First-principles data

With r²SCAN, we obtain for Nb2IrZn (space group Pmmm) a ρλ along the worst axis of 10.7 ×10⁻¹⁶ Ω m².
With r²SCAN, we obtain for B2Co2RhY (space group Cmmm, No. 65) a ρλ along the worst axis of 42.3 ×10⁻¹⁶ Ω m².
With r²SCAN, we obtain for Ni3Rh2 (space group I4/mmm) a ρλ along the worst axis of 9.43 ×10⁻¹⁶ Ω m² and a spin polarization of the current of 24 %.
With r2SCAN+rVV10, we obtain for La4PdTe3 (space group Cmmm, No. 65) a ρλ along the worst axis of 50.8 ×10⁻¹⁶ Ω m².
Calculations on CuNaSe3 (space group C2/c, No. 15) with r²SCAN yield a ρλ along the worst axis of 88.4 ×10⁻¹⁶ Ω m².
Calculations on LaAg3 (space group Pmmn) with r²SCAN yield a ρλ along the worst axis of 26.4 ×10⁻¹⁶ Ω m².
Calculations on Ir2MgSc4Zn (space group R-3m, No. 166) with r²SCAN yield a ρλ along the worst axis of 17.6 ×10⁻¹⁶ Ω m².
Calculations on Ag3La3Y2 (space group Immm, No. 71) with r²SCAN yield a ρλ along the worst axis of 30.7 ×10⁻¹⁶ Ω m².
With r2SCAN+rVV10, we obtain for CuPdTe3 (space group P2_1/m, No. 11) a ρλ along the worst axis of 65.0 ×10⁻¹⁶ Ω m².
Calculations on PtRhSe4 (space group C2/m, No. 12) with r2SCAN+rVV10 yield a ρλ along the worst axis of 37.9 ×10⁻¹⁶ Ω m².
With r²SCAN, we obtain for Mg2Mn3TiS8 (space group C2/m) a ρλ along the worst axis of 112 ×10⁻¹⁶ Ω m² and a spin polarization of the current of -4 %.
With r²SCAN, we obtain for AgGaMg (space group Pmma, No. 51) a ρλ along the worst axis of 13.8 ×10⁻¹⁶ Ω m².
With r²SCAN, we obtain for Ga2GeSrZn (space group Imm2, No. 44) a ρλ along the worst axis of 41.8 ×10⁻¹⁶ Ω m².
With r²SCAN, we obtain for Ir2RuZr (space group P4/mmm, No. 123) a ρλ along the worst axis of 6.33 ×10⁻¹⁶ Ω m².
With r²SCAN, we obtain for Sr2Au7Ga12 (space group P-3) a ρλ along the worst axis of 20.2 ×10⁻¹⁶ Ω m².
With r²SCAN, we obtain for Ge6La4Zn5 (space group Cmc2_1, No. 36) a ρλ along the worst axis of 232 ×10⁻¹⁶ Ω m².